{"compound": "tetragonal AlLa5Mg4", "space_group": "#123", "method": "r²SCAN", "volume per atom [Å3/atom]": 30.8}